First-principles data

## TiAuIn2 [P4/mmm]
MACE-MPA-0 (machine-learned potential) results
mean atomic volume: 19.5 Å³/atom

## RbInI₄O₁₂ [C2], +0.5% (001) biaxial strain
r2SCAN meta-GGA results
mean atomic volume: 17.3 Å³/atom